Computed values

orthorhombic Sc2Zn in Cmcm by r²SCAN → density 4.20 g cm⁻³, decomposition energy (negative if stable) 44 meV atom⁻¹, cohesive energy per atom 3.42 eV atom⁻¹, D(EF) 1.03 per eV per atom